Calculated properties

Formula & Space group & System & Theory & Remark & Result \\
\hline
SnF$_{4}$(001) & - & reaction Sn* + CO(g) → Sn(CO)* at a top Sn atom (originally bonded to 6 F), lateral cell area of 1.65 nm² & r2SCAN+rVV10 & not checked against measurements; a state may be metastable & reaction energy of the ligand's uptake 0.25 eV \\
β-Si$_{3}$N$_{4}$(0001) with OH and NH coverages of 6.0 and 6.0 nm⁻² & - & etch step (*N)2(*NH)SiF + HF(g) → (*N)2SiF2···*NH2 (HF adding across the Si-N back bond (to *NH)), periodic slab with a lateral area of 1.50 nm² & transition-state theory on RPBE//r2SCAN+rVV10 & r2SCAN+rVV10 missed its lab check on barriers; the surface is metastable, as it has a lower form & log10 of the rate constant in s⁻¹ for reaction from the adsorbed state at 25 °C -14.7; log10 of the rate constant in s⁻¹ for reaction from the adsorbed state at 250 °C -3.1 \\
amorphous Ga-Zn oxide (Ga:Zn = 1:5) & - & Zn atom (bonded to 4 O; 2.98 Å from the defect) at an O vacancy holding two H (charge +2; as one H on metal and a hydroxyl; the missing O was bonded to 2 Ga and 1 Zn; nearest metals Ga at 1.7 Å, Zn at 2.0 Å, Ga at 2.9 Å, Zn at 3.0 Å and Ga at 3.3 Å) & r2SCAN & not checked against measurements; a learned potential made the glass; without the cell's charged background, about 0.2 eV higher per unit of positive charge; with the core hole its sign may differ & initial-state chemical shift of the Zn 1s binding energy from its mean in the defect-free film 0.59 eV; ΔE$_{B}$(Zn 1s, initial state) with respect to the same site in the defect-free cell 0.16 eV \\
HfZrO$_{4}$ & Cmmm, No. 65 & cerium-on-hafnium substitution (CeHf), optimal growth conditions for doping, Ce at -8.97 eV and Hf at -9.21 eV on a chemical-potential scale where the pure elements are 0 & r2SCAN with HSE06 band edges & the host itself is unstable; the chemical potentials are unsure; not checked against measurements & defect formation energy at the valence band maximum (q = 0) 0.74 eV; defect formation energy at the valence band maximum (q = -1) 4.29 eV; defect formation energy at the valence band maximum (q = -2) 10.07 eV; energy of defect formation with the Fermi level at the gap centre 0.74 eV \\
Ru(acac) adsorbed on Al/Ru-terminated RuAl(110) & - & acac: acetylacetonate & rev-vdW-DF2 & - & maximum C-O bond length within the adsorbate 1.38 Å; internal Ru-O bond length of the adsorbate 2.02 Å \\
θ-Al$_{2}$O$_{3}$ & - & fluorine-on-oxygen substitution (FO), O site with Al coordination number 3 and average bond distance 1.79 Å, supercell moment 0 μB for charge +1, 1 μB for charge 0, metastable atomic arrangement for charge +1 & DD-r2SCAN & one charge is never the lowest (negative U) & ΔQ (+1/0) 3.05 amu^½ Å; largest atomic displacement between the +1 and 0 charge states 0.47 Å \\
amorphous SiO$_{2}$ slab bearing 4.1 OH per square nanometer of surface & - & band of the Si-O stretch of OH bonded to Hf and Si (one mode per cell) at the reacting site after the step O-H* + (O)2Hf(NEtMe)2* → (O)3Hf(NEtMe)* + HNEtMe (earlier: Hf(NEtMe)4 binds at O-H and loses NEtMe as HNEtMe, then the grafted group loses NEtMe as HNEtMe to another O-H), lateral cell size 1.5 nm² & r2SCAN+rVV10 & not checked against measurements; one small patch, and a learned potential made the glass; the product may have lower forms & infrared intensity I$_{⊥}$ (per cell, field perpendicular to the surface plane) 4.4 km/mol \\
amorphous In-Zn oxide (In:Zn = 2:1) & - & O atom (bonded to 3 In and 1 Zn at 2.04 to 2.30 Å), defect-free, quenched sample 4 & r2SCAN & such values missed their lab check; a learned potential made the glass & nuclear quadrupole coupling constant C_Q of ¹⁷O 3.09 MHz; η$_{Q}$ 0.62 \\
plasma-free ALD of Ir on Ir(100) from IrCp(butadiene) with sequential O$_{2}$ and H$_{2}$ pulses & - & doses: 10 Pa for 2 s then 100 Pa for 10 s then 100 Pa for 10 s, with 5 s purges & a mean-field microkinetic model on optB88-vdW//rev-vdW-DF2 (worse than guessing on published processes) & this model missed its lab check; the model has no sink for the precursor's carbon, so any that stays limits growth; self-limited growth & net Ir GPC at 100 °C 1.7 atoms/nm²; net Ir GPC at 200 °C 1.7 atoms/nm²; net Ir GPC at 300 °C 1.7 atoms/nm² \\
4H-SiC(0001) with one OH on each top Si atom & - & reaction O-H* + WF6 → O-WF5* + HF (first ligand exchange), 0.98 nm² slab cell & transition-state theory on rev-vdW-DF2//r2SCAN+rVV10 & r2SCAN+rVV10 missed its lab check on barriers; a lower path may exist; on the hexagonally stacked one of this polytype's two terraces & log10 of the rate constant in s⁻¹ from the adsorbed state at 300 °C 2.8; log10 of the rate constant in s⁻¹ from the adsorbed state at 400 °C 3.9 \\
monoclinic ZrO2 & P21/c & La on Zr's site next to interstitial H, charge -1, spin 1/2, about C1 symmetry, nucleus: Zr with 7 O at 2.04 to 2.26 Å, 3.34 Å from the atom with the most spin & PBEsol on HSE06 geometries & this charge is never the stable one & N↑ − N↓ in the atom's Voronoi cell 0.061 electrons \\
amorphous 2:1:3 indium-gallium-zinc oxide & - & In atom (neighbours O at 2.01, 2.09, 2.09 and 2.11 Å; nearest metal In at 3.11 Å; 2.25 Å from the defect) at an O vacancy (charge +2; the missing O was bonded to 2 In and 2 Zn; nearest metals Zn at 2.1 Å, In at 2.3 Å, In at 2.3 Å, Zn at 2.4 Å and Zn at 3.5 Å) & HSE06 ΔSCF on r2SCAN geometries & not checked against measurements; a learned potential made the glass; without the cell's charged background, about 0.2 eV higher per unit of positive charge & In 3d core-level binding energy shift relative to the In average in the defect-free film 0.60 eV \\